DFT results

Within r²SCAN, tetragonal SrPdIn₆ (space group P4/mmm, tetragonal) is found to have an absorption cross section per particle volume (C_abs/V) for a small sphere immersed in water, 400 to 700 nm of 13 μm²/μm³ and an absorption cross section per particle volume (C_abs/V) for a small sphere immersed in water, 700 to 1350 nm of 5.1 μm²/μm³.

Ni4AuS8 (space group F-43m) was studied in r²SCAN, where its absorption cross section per particle volume (C_abs/V) for a small sphere immersed in water, 400 to 700 nm equals 19 μm²/μm³ and its absorption cross section per particle volume (C_abs/V) for a small sphere immersed in water, 700 to 1350 nm equals 5.3 μm²/μm³.

Within r²SCAN, Zr5Sb3S (space group P63/mcm) is found to have an absorption cross section per particle volume (C_abs/V) for a small sphere immersed in water, 400 to 700 nm of 18 μm²/μm³ and an absorption cross section per particle volume (C_abs/V) for a small sphere immersed in water, 700 to 1350 nm of 4.4 μm²/μm³.

orthorhombic Mg₃Pt₂Cu (space group Cmmm, orthorhombic) was studied in r²SCAN, where its absorption cross section per particle volume (C_abs/V) for a small sphere immersed in water, 400 to 700 nm equals 21 μm²/μm³ and its absorption cross section per particle volume (C_abs/V) for a small sphere immersed in water, 700 to 1350 nm equals 2.7 μm²/μm³.

Within r²SCAN, orthorhombic LaIr₂Al₁₀ (space group Cmcm, orthorhombic) is found to have an absorption cross section per particle volume (C_abs/V) for a small sphere immersed in water, 400 to 700 nm of 11 μm²/μm³ and an absorption cross section per particle volume (C_abs/V) for a small sphere immersed in water, 700 to 1350 nm of 3.6 μm²/μm³.

Within r²SCAN, hexagonal Lu₆FeSb₂ (space group P-62m, hexagonal) is found to have an absorption cross section per particle volume (C_abs/V) for a small sphere immersed in water, 400 to 700 nm of 16 μm²/μm³ and an absorption cross section per particle volume (C_abs/V) for a small sphere immersed in water, 700 to 1350 nm of 6.1 μm²/μm³.

tetragonal LaSc₄Cu₅ (space group P4/mmm, tetragonal) was studied in r²SCAN, where its absorption cross section per particle volume (C_abs/V) for a small sphere immersed in water, 400 to 700 nm equals 25 μm²/μm³ and its absorption cross section per particle volume (C_abs/V) for a small sphere immersed in water, 700 to 1350 nm equals 7.5 μm²/μm³.

orthorhombic CaNiIn (space group Pnma, orthorhombic) was studied in r²SCAN, where its absorption cross section per particle volume (C_abs/V) for a small sphere immersed in water, 400 to 700 nm equals 23 μm²/μm³ and its absorption cross section per particle volume (C_abs/V) for a small sphere immersed in water, 700 to 1350 nm equals 6.1 μm²/μm³.

Within r²SCAN, orthorhombic ThNiCd (space group Cmcm, orthorhombic) is found to have an absorption cross section per particle volume (C_abs/V) for a small sphere immersed in water, 400 to 700 nm of 15 μm²/μm³ and an absorption cross section per particle volume (C_abs/V) for a small sphere immersed in water, 700 to 1350 nm of 4.3 μm²/μm³.

Within r²SCAN, orthorhombic CaLaNiCu (space group Amm2, orthorhombic) is found to have an absorption cross section per particle volume (C_abs/V) for a small sphere immersed in water, 400 to 700 nm of 21 μm²/μm³ and an absorption cross section per particle volume (C_abs/V) for a small sphere immersed in water, 700 to 1350 nm of 6.5 μm²/μm³.

Within r²SCAN, orthorhombic HfRhCu (space group Cmcm, orthorhombic) is found to have an absorption cross section per particle volume (C_abs/V) for a small sphere immersed in water, 400 to 700 nm of 15 μm²/μm³ and an absorption cross section per particle volume (C_abs/V) for a small sphere immersed in water, 700 to 1350 nm of 5.8 μm²/μm³.

rhombohedral Ba₃Mg₇Zn₂ (space group R-3m, rhombohedral) was studied in r²SCAN, where its absorption cross section per particle volume (C_abs/V) for a small sphere immersed in water, 400 to 700 nm equals 22 μm²/μm³ and its absorption cross section per particle volume (C_abs/V) for a small sphere immersed in water, 700 to 1350 nm equals 5.1 μm²/μm³.